Calculated properties

According to DFT-PBEsol, Zr on Al's site in AlSb in F-43m (charge +1) has a direction-independent on-site spring constant k of zirconium of 10.2 eV/Å².